Computed values

r2SCAN molecular dynamics gives one impact of a neutral 25 eV Ar atom on free sheet of graphene (target at 0 K, bombarded at normal incidence, line of incidence 1.10 and 1.11 Å from two C atoms in the top surface plane, depth zero at the highest host atom, negative on the vacuum side) (remark: one trajectory, not a mean) a distance from the projectile to its nearest atom (at 72.3 fs) of 3.37 Å and a distance from the projectile to its nearest atom (at 95.7 fs) of 3.80 Å.